Simulation summary

gas-phase unimolecular decomposition of the GeH3I cation to GeH3 + I⁺ by ωB97M-V//ωB97X-D3(BJ) (remark: not checked against measurements) => E_diss at 0 K 3.84 eV